DFT results

r2SCAN meta-GGA run on BaCrO₄ (barium chromium oxide) (Cmcm) finished: calculated bandgap = 2.73 eV; vs experiment: BaCrO4 (Pnma): band gap = 2.6 eV
r²SCAN+rVV10 run on TiWN (I41md), S substituting for N, 1 in 10 finished: electronic DOS in a window of about ±0.4 eV centered on the Fermi energy = 0.499 states/eV per atom
r2SCAN meta-GGA run on Ni1 P1 S1 (100) (P2₁/c), 11.0 Å thick film finished: electronic DOS in a window of about ±0.2 eV centered on the Fermi energy = 0.645 states/eV per atom
DFT-LDA run on Au-Cu compound Au₃Cu₁₃ (Amm2), Ag_Au center (next to 2 Au and 10 Cu), substitution level 1/6 (remark: doubtful: it includes the strain energy of another functional's geometry) finished: substitution energy E_sub = 0.31 eV
GGA-PBEsol run on Ni₃Ge (nickel germanide) (Pmmn), (100) surface, 8.1 Å thick film finished: electronic DOS in a window of about ±0.2 eV centered on the Fermi energy = 1.032 states/eV per atom
r2SCAN meta-GGA run on SrZn2AlSi (I4mm), (100) surface, 10.6 Å film finished: workfunction = 3.53 eV
GAM run on Mn-Au compound Mn₃Au₄ (I4/mmm) (remark: not the ground state) finished: net spin moment = 1.74 μ_B/atom
HSE06 hybrid DFT run on CaCrF₅ (calcium chromium fluoride) (C2/c) finished: E_f = -3.50 eV atom⁻¹